## initially bare amorphous InGaZnO4, then modified (O replaced by 2 Cl: 0.9 per nm²), recoil ejection of ZnCl from the surface, kick along the outward normal to the group ZnCl as a whole with ligands that it shared with its neighbours, which has 2 Zn-O, 1 Zn-Cl and 1 Cl-Zn bonds to the surface and whose Zn lies 1.37 Å below the highest atom, 1.16 nm² cell at 0 K, one trajectory after a recoil of 12.04 eV
r2SCAN molecular dynamics results
remark: a learned potential made the glass
largest displacement in the slab (as the ZnCl comes clear): 0.93 Å

## Si0.5Ge0.5(100)-2×1:H (one per dimer atom) + O (13.1 per nm²), recoil ejection of SiO from the surface, single trajectory, E_recoil = 22.4 eV, whole-group kick of SiO (shared ligands counted) outward along the normal, 3 Si-O + 1 O-Si anchoring bonds, Si depth 4.83 Å below the highest atom, 1.22 nm² cell at 0 K
r2SCAN molecular dynamics results
largest displacement in the slab (as the SiO comes clear): 5.26 Å

## rearranged form of amorphous Al2O3 with OH, then modified (OH replaced by Cl: 5.4 per nm²), recoil ejection of AlCl2 from the surface, kick along the outward normal to the group AlCl2 as a whole, which has 2 Al-O bonds to the surface and whose Al lies 1.77 Å below the highest atom, 1.11 nm² cell at 0 K, one trajectory after a recoil of 23.68 eV
r2SCAN molecular dynamics results
remark: a learned potential made the glass
largest displacement in the slab (as the AlCl2 comes clear): 2.03 Å

## p(2×2)-reconstructed Si(100) slab (initially adsorbate-free, tilted dimers) with HBr added at an areal density of 6.8 nm⁻², recoil ejection of SiBr3(SiH) from the surface, one run with SiBr3(SiH) recoiling as a unit at an initial 7.341 eV along the outward normal, bound to the surface by 2 Si–Si bonds, its Si starting 3.10 Å below the uppermost atom, 1.18 nm² supercell at 0 K
r2SCAN molecular dynamics results
largest displacement in the slab (as the SiBr3(SiH) comes clear): 0.54 Å

## TiN(100) with 3 Cl substituted for each N at 2.8 per nm², from the bare surface, recoil ejection of TiCl4 from the surface, 8.415 eV outward normal kick, whole TiCl4 moiety with shared ligands, anchored by 1 Ti-N and 4 Cl-Ti bonds, Ti 0.48 Å below the highest atom, 0.71 nm² cell, 0 K, 1 trajectory
r2SCAN molecular dynamics results
largest displacement in the slab (as the TiCl4 comes clear): 1.50 Å